Simulation summary

| Compound | Space group | System | Method | Remark | Result |
|---|---|---|---|---|---|
| wurtzite zinc(II) oxide | No. 186 | Cu–N defect pair (Cu_Zn–N_O), charge state -1, total spin 1/2, approximate point group C3v | hybrid DFT (HSE06) | - | total spin-up minus spin-down population of the Cu atoms 0.70 electrons; total spin-up minus spin-down population of the N atoms 0.18 electrons; total spin-up minus spin-down population of the O atoms 0.09 electrons; total spin-up minus spin-down population of the Zn atoms 0.03 electrons |
| gaseous InMe(nBu) | - | name: butyl(methyl)indium | binary-encounter-Bethe (BEB) theory on G0W0 levels//ωB97X-D3(BJ) | not checked against measurements | total ionization cross section at an incident electron energy of 50 eV 19.6 Å²; total ionization cross section at an incident electron energy of 70 eV 20.4 Å²; total ionization cross section at an incident electron energy of 100 eV 19.7 Å²; total ionization cross section at an incident electron energy of 200 eV 15.5 Å²; total ionization cross section at an incident electron energy of 500 eV 9.17 Å²; total ionization cross section at an incident electron energy of 1000 eV 5.58 Å² |
| polar Pca2₁ HfO2 with cation-site fractions of 6.25% Sr and 6.25% W | - | no applied stress, one quasirandom Hf28Sr2W2O64 supercell, single-domain homogeneous reversal, Pbcm-mediated, O crossing from one side of the cation planes to the other | DFT (r2SCAN) | not checked against measurements | polarization switching barrier 154.0 meV per formula unit; reaction energy of polarization switching, E_final − E_initial, without dopant rearrangement 1.4 meV per formula unit; half of the polarisation reversal 2P_s along the c-axis 70.4 μC cm⁻² |
| SiHCl3* → SiHCl2* + Cl* step on Si-terminated TaSi2(10-12) at a N(CH3)2 precoverage of 3.9 nm⁻² | - | simulation cell of 1.53 nm² in the surface plane | harmonic transition-state theory on optB88-vdW//rev-vdW-DF2 | the same calculation in rev-vdW-DF2 missed its lab check on clean surfaces' barriers; the barrier may be too low, as DFT didn't follow the whole path | log10 of the forward rate coefficient in s⁻¹ at 200 °C 1.4; log10 of the forward rate coefficient in s⁻¹ at 300 °C 3.4; log10 of the forward rate coefficient in s⁻¹ at 400 °C 4.9; log10 of the reactive sticking coefficient at 300 °C, neglecting site blocking by the layer -8.7 |